Computed values

Calculations on an O atom (bonded to 1 In, 1 Ga and 1 Zn; 3.43 Å from the defect) at interstitial H (charge -1; as H on metal; nearest metals Zn at 1.7 Å, Zn at 1.7 Å, Ga at 3.3 Å, Zn at 3.5 Å and In at 3.7 Å) in low-density amorphous InGaZnO₄ (5.53 g/cm³) with LAK on r2SCAN geometries (remark: such values missed their lab check; a learned potential made the glass; usually not the lowest form at this charge) yield an electric quadrupole coupling constant C_Q of the O-17 nucleus of 4.33 MHz.